First-principles data

With HSE06, we obtain for the double perovskite Ba2CaIrO6 (100) surface (outermost layer CaIrO4, subsurface O, from the bulk band edges) a CBM depth below vacuum of 3.93 eV. With r2SCAN, we obtain for the orthorhombic Ag2SbBS4 (010) surface (space group Pmn2_1) (outermost layer 2 Ag, subsurface 2 S, from the bulk band edges) a CBM depth below vacuum of 4.19 eV. With HSE06, we obtain for the monoclinic AgMo3O6(PO4)2 (10-1) surface (space group P2_1/m) (outermost layer O, subsurface MoO3, from the bulk band edges) a CBM depth below vacuum of 5.12 eV. Calculations on the cubic La3Au3Bi4 (211) surface (space group I-43d) (outermost layer Au, subsurface Bi, from the bulk band edges) with HSE06 yield a CBM depth below vacuum of 3.94 eV. Calculations on the (100) surface of LuYO2(O2) (space group Cm) (ending in O over O and Y, from the bulk band edges) with HSE06 yield a CBM depth below vacuum of 1.11 eV. With HSE06, we obtain for the orthorhombic K2OsCOBr5 (001) surface (space group Pnma) (outermost layer O, subsurface Br, C, Br, Br and 2 K, from the bulk band edges) a CBM depth below vacuum of 5.04 eV. Calculations on the monoclinic K3FeO3 (11-1) surface (space group C2/m) (outermost layer K, subsurface K2O, from the bulk band edges) with r²SCAN+U yield a CBM depth below vacuum of 0.04 eV. Calculations on the monoclinic Ga2Se5 (20-1) surface (space group C2/m) (outermost layer Se, subsurface Se and Ga, from the bulk band edges) with r²SCAN+rVV10 yield a CBM depth below vacuum of 4.10 eV. With r2SCAN, we obtain for the monoclinic Cu2CdSiTe2S2 (100) surface (space group C2) (outermost layer a half layer of Cu, subsurface Te, from the bulk band edges) a CBM depth below vacuum of 3.66 eV. With r2SCAN, we obtain for the cubic TmNiBi (110) surface (space group F-43m) (outermost layer TmNiBi, subsurface TmNiBi, from the bulk band edges) (remark: 4f levels left out) a CBM depth below vacuum of 3.39 eV. Calculations on the (010) surface of Y5GaS9 (space group P-1) (ending in half a plane of S over S, from the bulk band edges) with HSE06 yield a CBM depth below vacuum of 4.58 eV. Calculations on the (10-12) surface of BaZn(CO3)F2 (space group P63/m) (ending in F over O, from the bulk band edges) with r2SCAN yield a CBM depth below vacuum of 1.91 eV. With HSE06, we obtain for the (10-10) surface of Tl4V2O7 (space group P-3m1) (ending in 2 Tl over O, from the bulk band edges) a CBM depth below vacuum of 2.62 eV. With r2SCAN, we obtain for the (103) surface of Sr3In2O6 (space group I4/mmm) (ending in Sr over 2 O, from the bulk band edges) a CBM depth below vacuum of 1.96 eV. With r2SCAN, we obtain for the triclinic Na2ZrGe2O7 (001) surface (space group P-1) (outermost layer NaO, subsurface GeO2, from the bulk band edges) a CBM depth below vacuum of 2.56 eV. Calculations on the (10-2) surface of Y2OS2 (space group P21/c) (ending in S over Y, from the bulk band edges) with r2SCAN yield a CBM depth below vacuum of 2.83 eV. With r2SCAN, we obtain for the cubic Ge3Sb4O12 (110) surface (space group I-43d) (outermost layer O, subsurface a half layer of Sb, O and Ge, from the bulk band edges) a CBM depth below vacuum of 2.70 eV. Calculations on the cubic Mg6HfS8 (210) surface (space group Fm-3m) (outermost layer HfS2 (out of Mg2HfS4), subsurface Mg4S4, from the bulk band edges) with r2SCAN yield a CBM depth below vacuum of 3.32 eV. Calculations on the monoclinic Bi3FeO7 (100) surface (space group P2_1) (outermost layer 2 Bi, subsurface O, from the bulk band edges) with r²SCAN+U yield a CBM depth below vacuum of 4.05 eV. With r2SCAN, we obtain for the beta-YF3-type YbF3 (001) surface (outermost layer 2 F, subsurface F, from the bulk band edges) a CBM depth below vacuum of 6.62 eV. With r²SCAN+rVV10, we obtain for the cubic La3Au3Sb4 (110) surface (space group I-43d) (outermost layer a half layer of Sb, subsurface LaAu, from the bulk band edges) a CBM depth below vacuum of 4.10 eV. With r²SCAN+rVV10, we obtain for the triclinic Tl4Ta2S11 (001) surface (space group P-1) (outermost layer Tl, subsurface S, from the bulk band edges) a CBM depth below vacuum of 3.63 eV. Calculations on the (100) surface of Sr2BN2F (space group Pnma) (ending in Sr over F, from the bulk band edges) with r2SCAN yield a CBM depth below vacuum of -0.05 eV. Calculations on the cubic Ba6ZrO8 (100) surface (space group Fm-3m) (outermost layer Ba2ZrO4, subsurface O, from the bulk band edges) with r2SCAN yield a CBM depth below vacuum of 1.00 eV.